With DFT-PBEsol, we obtain for La₂PTe (space group R3̄m) (on the lattice of La2AsTe) a near-Fermi-level density of states (DOS, window half-width ≈ 0.2 eV) of 0.460 states/eV per atom, an average electron speed at the Fermi level of 4.954 10⁵ m/s, a free-carrier plasma energy averaged over all directions of 3.390 eV, a Drude ħω_p (ab-plane component) of 3.658 eV, an ωp ∥ c of 2.779 eV and an orientation-averaged ρλ product of 23.14 10⁻¹⁶ Ω m². With DFT-HSE06, we obtain for Ca2CuAuO4 (space group P4/mmm) a near-Fermi-level density of states (DOS, window half-width ≈ 0.2 eV) of 0.088 states/eV per atom, a G_VRH of 45.60 GPa, an aggregate Young's modulus Y (VRH) of 120.5 GPa, a single-crystal elastic constant C11 of 253.0 GPa, a single-crystal elastic constant C12 of 41.68 GPa and a single-crystal elastic constant C13 of 56.10 GPa. Calculations on Au₄Si (space group I4̄2m) (-1.5% uniaxial strain along [110]) with DFT-r2SCAN yield a near-Fermi-level density of states (DOS, window half-width ≈ 0.2 eV) of 0.105 states/eV per atom, an energy relative to the unstrained structure of 0.282 meV/atom and a uniaxial stress (tension positive) of -0.397 GPa. With N12-SX, we obtain for BaCuAlSi₂ (space group I4̄m2) (+1.6% uniaxial strain along [001]) a near-Fermi-level density of states (DOS, window half-width ≈ 0.2 eV) of 0.151 states/eV per atom. Calculations on HfPd2P2 (space group P-3m1) with LAK yield a near-Fermi-level density of states (DOS, window half-width ≈ 0.2 eV) of 0.629 states/eV per atom. With HISS, we obtain for Fe₄Cu₅ (space group I4/mmm) (remark: doubtful: it relaxed to a cell whose proportions differ from the given one's by over 8%) a near-Fermi-level density of states (DOS, window half-width ≈ 0.2 eV) of 0.267 states/eV per atom, a spin polarization around the Fermi energy of -18.74 % and a maximum atom-resolved spin moment of 3.345 Bohr magnetons. With rev-vdW-DF2, we obtain for MoPd (space group Pmma) a near-Fermi-level density of states (DOS, window half-width ≈ 0.2 eV) of 0.828 states/eV per atom and an average electron speed at the Fermi level of 3.756 10⁵ m/s. Calculations on TiV2CN2 (space group I4mm) with DFT-PBEsol yield a near-Fermi-level density of states (DOS, window half-width ≈ 0.2 eV) of 0.553 states/eV per atom, a G_VRH of 195.4 GPa, an aggregate Young's modulus Y (VRH) of 484.9 GPa, a single-crystal elastic constant C11 of 594.0 GPa, a single-crystal elastic constant C12 of 257.5 GPa and a single-crystal elastic constant C13 of 136.8 GPa.